AM05 run on D019 Fe3Ge in P63/mmc, Ru substituting for Fe, 1 in 18 finished: DOS within ~0.4 eV of EF = 0.901 states/eV per atom, degree of spin polarisation around EF = -26.55 %, net spin magnetization integrated over the cell = 36.02 Bohr magnetons, maximum spin magnetic moment on a single atom = 2.182 Bohr magnetons
HSE06 run on Ag4CaY3 in P4/mmm, neutral silver antisite on the yttrium site (site 2 of 3), 32-atom cell finished: DOS within ~0.4 eV of EF = 0.576 states/eV per atom
PBEsol run on La5OSn3 in Fmmm, substitutional chlorine impurity at the oxygen site, 1 in 4 finished: DOS within ~0.4 eV of EF = 0.890 states/eV per atom
r2SCAN run on RhSi3Y3 in P-1, substitutional platinum impurity at the rhodium site, 1 in 4 finished: DOS within ~0.4 eV of EF = 0.548 states/eV per atom
HSE12 run on Co5Ni6Pt3 in P3m1, substitutional zinc impurity at the nickel site (site 1 of 6), 16.7% Zn (remark: doubtful: the cell isn't fully relaxed) finished: DOS within ~0.4 eV of EF = 0.296 states/eV per atom, degree of spin polarisation around EF = -16.50 %, net spin magnetization integrated over the cell = 15.31 Bohr magnetons, maximum spin magnetic moment on a single atom = 2.374 Bohr magnetons
HSE06 run on Al5RhTi in P4/mmm, substitutional cobalt impurity at the rhodium site, 1 in 4 finished: DOS within ~0.4 eV of EF = 0.285 states/eV per atom
HSE06 run on Al8CuRh2 in C2/m, substitutional silicon impurity at the aluminum site (13-fold site), 1 in 24 finished: DOS within ~0.4 eV of EF = 0.216 states/eV per atom
HSE06 run on O4PuSr in R-3m, substitutional phosphorus impurity at the oxygen site (4-fold site), 1 in 16 (remark: doubtful: the cells may be in different spin or electronic states, so their differences needn't come from the stated change) finished: DOS within ~0.4 eV of EF = 0.123 states/eV per atom, degree of spin polarisation around EF = 51.58 %, maximum spin magnetic moment on a single atom = 2.667 Bohr magnetons
N12 run on S3Sc2Zr in P6_3/mmc, substitutional titanium impurity at the zirconium site, 1 in 6 finished: DOS within ~0.4 eV of EF = 0.517 states/eV per atom
r2SCAN run on CaInPd in P31m finished: DOS within ~0.4 eV of EF = 0.467 states/eV per atom
PBEsol run on Mo5NbTaTi in Fmm2 finished: DOS within ~0.4 eV of EF = 0.729 states/eV per atom, ΔE_mix vs. I4/mmm TaNb2Mo5 and I4/mmm TaTi2Mo5 = -9.520 meV per atom
OFR2 run on AlCuMg3PtY3 in P3 finished: DOS within ~0.4 eV of EF = 0.696 states/eV per atom
BEEF-vdW run on Co3Ir3MoW in P-6m2, substitutional palladium impurity at the cobalt site, 1 in 9 finished: DOS within ~0.4 eV of EF = 0.754 states/eV per atom, degree of spin polarisation around EF = -1.74 %, net spin magnetization integrated over the cell = 6.923 Bohr magnetons, maximum spin magnetic moment on a single atom = 1.014 Bohr magnetons
HSE06 run on L12 Fe3Ga finished: DOS within ~0.4 eV of EF = 0.537 states/eV per atom, degree of spin polarisation around EF = -54.00 %, maximum spin magnetic moment on a single atom = 2.987 Bohr magnetons [experimental value: Fe3Ga (Fm-3m): ordered moment 1.5 μB (for Fe, 298 K, site A)]
r2SCAN+D3(BJ)-ATM run on Sr2Pt4Zn3In in P-4m2, Sn substituting for In, 1 in 4 finished: DOS within ~0.4 eV of EF = 0.340 states/eV per atom
HSE06 run on AgCa2Ga3Ge4 in C222, substitutional tin impurity at the gallium site (4-fold site), 1 in 9 finished: DOS within ~0.4 eV of EF = 0.250 states/eV per atom